Calculated properties

Calculations on the (110) surface of Pd3Te2 (Cmcm) (7.4 Å film) with LDA (remark: doubtful) yield an E_vac − EF of 4.84 eV.

With HSE06, we obtain for the (100) surface of Zr2ZnIn (I4/mmm) (4.3 Å film) an E_vac − EF of 3.69 eV.

Calculations on a (10-10) slab of hexagonal YRhZn (P-62m) (film thickness 6.1 Å) with r2SCAN+rVV10 yield an E_vac − EF of 3.39 eV.

With PBEsol, we obtain for the (110) surface of MnFe3PtPd (Pmm2) (8.5 Å film) (remark: doubtful) an E_vac − EF of 5.00 eV.

Calculations on the (010) surface of Zr2CrN3 (Immm) (6.7 Å film) with PBEsol yield an E_vac − EF of 2.88 eV.

With vdW-DF3-opt2, we obtain for a (10-10) slab of hexagonal Ti3Co2Ga3 (P-62m) (film thickness 22.8 Å) an E_vac − EF of 4.32 eV.

Calculations on a (110) slab of tetragonal CoB (I41/amd) (film thickness 6.2 Å) with HSE06 yield an E_vac − EF of 5.01 eV.

Calculations on the (101) surface of PtAu4 (I4/m) (6.9 Å film) with PBEsol yield an E_vac − EF of 5.34 eV.

With MVS, we obtain for a (010) slab of orthorhombic Pd8AuSn2 (Immm) (film thickness 10.8 Å) an E_vac − EF of 4.71 eV.

Calculations on a (110) slab of cubic WRuGe2 (Fm-3m) (film thickness 6.5 Å) with r²SCAN yield an E_vac − EF of 4.57 eV.

With PBEsol, we obtain for a (10-10) slab of hexagonal Ca2Pd6As3 (P-62m) (film thickness 18.9 Å) an E_vac − EF of 3.75 eV.

With LDA, we obtain for the (11-20) surface of Ta3AsP2 (P-6m2) (9.9 Å film) an E_vac − EF of 4.56 eV.

Calculations on a (11-20) slab of rhombohedral CuInSn (R-3m) (film thickness 4.5 Å) with MS0 yield an E_vac − EF of 4.18 eV.

With LDA, we obtain for a (001) slab of orthorhombic CaNiSi2 (Cmcm) (film thickness 5.8 Å) an E_vac − EF of 3.87 eV.

With HSE06, we obtain for a (10-11) slab of hexagonal MgNi6Ge6 (P6/mmm) (film thickness 7.6 Å) an E_vac − EF of 4.68 eV.

With r²SCAN, we obtain for the (110) surface of ErTl (Pm-3m) (10.6 Å film) (remark: doubtful: the cells may be in different spin or electronic states, so their differences needn't come from the stated change) an E_vac − EF of 3.63 eV.

Calculations on a (100) slab of tetragonal IrRh3 (I4/mmm) (film thickness 7.6 Å) with r²SCAN yield an E_vac − EF of 5.25 eV.

With LDA, we obtain for a (100)-oriented slab of Mn5Ge (approx. thickness 7 Å, Fe instead of the outermost Mn) (remark: doubtful) an E_vac − EF of 4.63 eV.

With HLE17, we obtain for the (100) surface of WRh3 (Pmmn) (4.3 Å film) an E_vac − EF of 5.49 eV.

With r²SCAN, we obtain for the (100) surface of LaCuAuGe2 (I-4m2) (8.5 Å film) an E_vac − EF of 3.95 eV.

With SOGGA, we obtain for a (110) slab of cubic UCo (I213) (film thickness 8.8 Å) an E_vac − EF of 3.42 eV.

Calculations on a (101) slab of tetragonal NiCu2Al3 (P4/mmm) (film thickness 11.2 Å) with LDA yield an E_vac − EF of 4.45 eV.

Calculations on a (100)-oriented slab of Ni2InSn2 (~9 Å thick ({100} of the parent tetragonal lattice), outermost Sn replaced by Bi) with WC yield an E_vac − EF of 3.93 eV.

With r2SCAN+SOC, we obtain for a (010) slab of orthorhombic Au2Ag3 (Fdd2) (film thickness 10.5 Å) (remark: doubtful: a label or description may not fit the structure that was computed) an E_vac − EF of 4.31 eV.